With WC, we obtain for the (101) surface of CrIr (P4/mmm) (6.4 Å film) (remark: doubtful) a work function of 5.16 eV.